DFT results

r²SCAN predicts that Co diffusion along the coincidence interface of Cu(001) with TiN(001) (matched at 13:9 surface cells, rotated by 33.7°, TiN strained by 1.5% and 1.5%) (remark: this method missed its lab check; an idealized interface; may depend on the cell's width) has a Co interstitial(cy) energy relative to the Co ground-state configuration there of 0.44 eV.